Within r2SCAN, Mg3FeInN4 (space group Pna21) is found to have an average volume per atom of 12.9 Å3/atom.